First-principles data

crystal & space group & system & theory & remark & isotropic ¹³C hyperfine coupling constant [MHz] & axial component b of the carbon-13 hyperfine tensor (A∥ = a + 2b) [MHz] & local spin population from Voronoi analysis [electrons] \\
\hline
cubic diamond (carbon) & - & V$_\text{C}$ defect, charge -2, spin 1, about C3v symmetry, nucleus: C with 4 C at 1.49 to 1.55 Å, 1.49 Å from the atom with the most spin, mean of 3 alike & DD-PBE0 on HSE06 geometries & - & -9.32 & 0.68 & -0.005 \\
4H-carborundum & P6$_{3}$mc & C$_\text{i}$-N$_\text{i}$ complex, 4H polytype, charge 0, spin 1/2, about C1 symmetry, nucleus: C with 1 N at 1.43 Å, 1 C at 1.50 Å and 2 Si at 1.84 to 1.85 Å, 1.5 Å from the atom with the most spin & PBEsol on HSE06 geometries & this charge is never the stable one & -12.3 & 6.35 & 0.059 \\